## Ag2CdSnTe3S [Cm], (001) surface
r2SCAN+rVV10 results
γ_surf: 0.33 J m⁻²

## Bi₂CoHo₅ [Pnma]
r2SCAN+rVV10 results
ΔHf: -0.65 eV/atom

## RbGe₃As₃ [Pnma]
r²SCAN results
magnetic moment per atom: 0.00 μB per atom

## InBi₃Se₆ [Pm]
r2SCAN+rVV10 results
bulk modulus B: 34 GPa

## LuNiRu [Imma], (011) surface
r²SCAN results
remark: on (011), O next to Lu, H to Lu and Ni
r2SCAN E_act for H₂O_ads dissociation: 0.20 eV
transition-state energy ETS for dissociative adsorption of H₂O (r²SCAN): -0.93 eV

## Cd₁₁PtC₁₂N₂₄ [C2/m], spin polarization neglected
B3LYP results
ΔHf: 0.12 eV/atom

## WMoO6 [Amm2]
HSE results
magnetic moment per atom: 0.00 μB per atom

## FeV2S4 [C2/m]
r²SCAN results
volume: 16.6 Å³ per atom

## Sc2SiTe [R-3m], (10-14) surface
r2SCAN+rVV10 results
vacuum work function: 4.31 eV

## Bi₃Rb₂ [Fmmm]
r2SCAN+rVV10 results
shear modulus G: 5 GPa
Young's modulus: 14 GPa

## V₄Ni₂O₉ [Cc]
r2SCAN+U results
bulk modulus B: 211 GPa

## ordered YTe₀.₂Se₀.₈ [C2/m]
r2SCAN+rVV10 results
ΔHf: -1.93 eV/atom